First-principles data

At the HSE06 level, Sc2TeS (R3m) shows a C33 of 174.7 GPa, a C44 of 65.12 GPa, a Poisson's ratio ν_H in the Hill approximation of 0.235, a v_L (polycrystal) of 5.752 km s⁻¹, a polycrystalline transverse sound velocity of 3.386 km s⁻¹ and a Debye temperature Θ_D from the average sound velocity of 406.1 K.
At the PBEsol level, AgNi2InSb (P3m1) shows a C33 of 186.4 GPa, a C44 of 52.10 GPa, an isotropically averaged Drude plasma energy of 4.806 eV, an ab-plane unscreened plasma frequency of 5.405 eV, an unscreened plasma frequency along c of 3.299 eV and a mean ρ_0 × λ over crystal directions of 14.20 10⁻¹⁶ Ω m².
At the PBEsol level, N3 Nb1 V1 Zr1 (P-3m1, #164) shows a C33 of 635.7 GPa, a C44 of 132.6 GPa, a Poisson's ratio ν_H in the Hill approximation of 0.271, a v_L (polycrystal) of 8.358 km s⁻¹, a polycrystalline transverse sound velocity of 4.685 km s⁻¹ and a Debye temperature Θ_D from the average sound velocity of 716.6 K.
At the rVV10 level, Mo3 S2 Se6 Ti1 (P3m1, #156) shows a C33 of 54.61 GPa, a C44 of 10.40 GPa and a Poisson's ratio ν_H in the Hill approximation of 0.272.